Calculated properties

compound, symmetry, functional, result
zirconium nitride fluoride, No. 14, "r2SCAN, on the structure from HSE06", ion-clamped dielectric constant from the r2SCAN meta-GGA 5.56
NNbO2Rb2, No. 64, r2SCAN+rVV10, formation energy -1.95 eV per atom